monoclinic Rb$_{12}$IClBr$_{10}$ (C2/m) / r²SCAN / mean distance from Cl to its 8 nearest neighbours 3.517 Å / mean distance from I to its 8 nearest neighbours 3.676 Å